Simulation summary

Ga$_{6}$AlInAs$_{7}$Sb (space group #8)
functional: PET-OMAD-S (machine-learned potential)
bulk modulus: 60 GPa

Mg$_{6}$RhAg (space group #139)
functional: DFT-PBEsol
bulk modulus: 54 GPa

LuNiIn2 (space group Cmcm)
functional: DFT-HSE06
bulk modulus: 90 GPa

Sr2Ru3O8 (space group C2/m)
functional: MACE-MPA-0 (machine-learned potential)
bulk modulus: 94 GPa

Ca4AsP7 (space group Cm)
functional: DFT-PBEsol
remark: doubtful: the cells may differ in a second way, such as a distortion that only some of them made, so their differences needn't come from the stated change
bulk modulus: 58 GPa

CaY$_{2}$Au$_{3}$ (space group #123)
functional: DFT-PBEsol
bulk modulus: 76 GPa

AgAlSTe (space group #9)
functional: DFT-r2SCAN
bulk modulus: 56 GPa

ZrTi$_{2}$Te$_{4}$ (space group #12)
functional: PET-MAD-S 1.6 (machine-learned potential)
bulk modulus: 52 GPa